{"compound": "Ge2Se3S", "space_group": "I212121", "method": "HSE", "calculated lowest direct bandgap [eV]": 2.02}
{"compound": "W₂O₃(PO₄)₂", "space_group": "P2₁/c", "method": "r2SCAN+U", "calculated lowest direct bandgap [eV]": 2.97}
{"compound": "Ga₂O₃ (gallium(III) oxide)", "space_group": "R3̄m", "method": "HSE", "calculated lowest direct bandgap [eV]": 2.84, "expt.": "Ga2O3 (β, C2/m): smallest direct gap = 4.9 eV (ARPES)"}
{"compound": "Ca₅Mg₄N₆", "space_group": "P2₁/c", "method": "HSE", "calculated lowest direct bandgap [eV]": 2.89}
{"compound": "NdTiSbO₆", "space_group": "P1̄", "method": "HSEsol", "remark": "4f levels left out", "calculated lowest direct bandgap [eV]": 4.53}
{"compound": "Ba₃InAs₃", "space_group": "Pnma", "method": "HSE", "calculated lowest direct bandgap [eV]": 1.05}
{"compound": "linnaeite (tricobalt tetrasulfide)", "method": "r²SCAN", "calculated lowest direct bandgap [eV]": 0.62}
{"compound": "NaIn₇As₆Te₂", "space_group": "P4̄m2", "method": "HSE", "calculated lowest direct bandgap [eV]": 0.58, "bandgap calculated with spin–orbit coupling (SOC) [eV]": 0.48}
{"compound": "Cs₂Ga₂TeSe₃", "space_group": "P1", "method": "HSE", "calculated lowest direct bandgap [eV]": 3.30, "bandgap calculated with spin–orbit coupling (SOC) [eV]": 2.93}
{"compound": "Rb₂Te₃", "space_group": "Cmc2₁", "method": "HSE", "calculated lowest direct bandgap [eV]": 1.20}
{"compound": "ZnBeSc(PO4)F4", "space_group": "I-4m2", "method": "HSE", "calculated lowest direct bandgap [eV]": 6.52}
{"compound": "BiSbTe₃", "space_group": "P2/m", "method": "HSE", "calculated lowest direct bandgap [eV]": 0.48, "bandgap calculated with spin–orbit coupling (SOC) [eV]": 0.16}